Calculated properties

According to LAK on r²SCAN geometries, an O atom (neighbours Ga at 1.89 Å (which has 3 O), Zn at 1.95 Å (4 O), Zn at 1.98 Å (3 O), Zn at 2.24 Å (5 O); 2.9 Å from the defect) at an O vacancy (charge +1; the missing O was bonded to 2 Ga and 2 Zn; nearest metals Ga at 1.8 Å, Zn at 2.2 Å, Zn at 2.4 Å, Ga at 3.0 Å and Zn at 3.1 Å) in In-Ga-Zn oxide (amorphous, 1:3:6 metal atomic ratio) (remark: a learned potential made the glass; it may ionize in a larger cell; this form is never the stable one in HSE06) has a s-orbital spin population in the atom's PAW sphere of 0.009 electrons and a p-orbital spin population in the atom's PAW sphere of 0.067 electrons. According to r²SCAN+rVV10, wurtzite-type GaN substituted with calcium on 12.5% of the cation sites and compensating nitrogen vacancies on 4.17% of the nitrogen sites (no applied stress, one SQS realization with cell contents Ga42Ca6N46) (remark: the gap is narrow, which makes responses unsure) has an effective polar-mode frequency perpendicular to the c-axis of 482 cm⁻¹ and a c-axis effective polar phonon wavenumber of 408 cm⁻¹. At the RPBE ΔSCF on r²SCAN+rVV10 geometries level, a C atom (in C6H15O3Si; bonded to 2 H, O and C; one of 3 alike) of reacted Si(OEt)4 (split into C6H15O3Si (on Al and Ru) and C2H5O (on Al and Ru)) on clean RuAl(110) surface (adsorbate coverage of 1.00 per nm²) (remark: its lab check passed, but had no case like this; other products may be lower) shows a C 1s binding energy (referenced to the Fermi level, calibrated to one measured line) of 286.59 eV. At the transition-state theory on optB88-vdW//r²SCAN+rVV10 level, aniline adsorbed on (0001) surface of cobalt with all fcc hollow sites occupied by hydrogen atoms (0.84 nm² periodic slab, gas held at 10 Pa) (remark: not checked against measurements) shows a common logarithm of the fraction of sites occupied by the intact molecule at equilibrium at 250 °C, disregarding reactions of -5.8. According to r2SCAN, the 11 O atoms (those within 4 Å of the defect) at an O vacancy (charge +2; the missing O was bonded to 1 In and 2 Ga; nearest metals Ga at 2.3 Å, In at 2.3 Å, Ga at 2.8 Å, Ga at 3.2 Å and Ga at 3.2 Å) in amorphous In-Ga-Zn oxide (In:Ga:Zn = 1:3:2) (remark: not checked against measurements; a learned potential made the glass; without the cell's charged background, about 0.2 eV higher per unit of positive charge) has a mean O 1s binding energy shift in the initial-state approximation, relative to the same atoms without the defect of 0.12 eV. At the HSE06 level, an N DB with three Ga back bonds near the SiO2/Al0.25Ga0.75N interfaces on the polar faces (depth 1.1 Å in Al0.25Ga0.75N from interface 2, SiO2/Al0.25Ga0.75N(000-1), N face, E_F = E_VBM of Al0.25Ga0.75N, chemical potential set by molecular H2) (remark: one site in one model; the defect moves or rebonds away from this site; not converged with the cell's size; not checked against measurements) shows a defect formation energy with the hydrogen-passivated site as the starting structure, charge +1 of 0.69 eV. At the B3LYP-D4/C-PCM level, the first intermediate in the aqueous cleavage of the Zn-O bond of Zn(OH)(H2O)2-OGa(OH)2(H2O) (a cluster model of an oxide of In, Ga, Zn or Sn, such as IGZO or ITO) by HF2⁻ (3 further explicit waters, etchant at 1 mol/L, a path on which the metal first binds the new group; at this point: with the bond whole and a new group other than water on the metal) shows a d(Zn–O) for the bond to the leaving group of 2.001 Å, a Zn–F distance to the incoming group of 1.891 Å and an angle between the newly bound group and the leaving group at the reaction center of 116 °. According to rev-vdW-DF2 with HSE06 band edges, an indium substitutional on antimony (In_Sb) in rhombohedral Sb2Te3 (chemical potentials referenced to the elemental phases) (remark: an unsure finite-size correction; not checked against measurements) has a formation energy (E_F = E_g/2) of -0.33 eV and a lowest-formation-energy charge state at midgap of 0.00 e.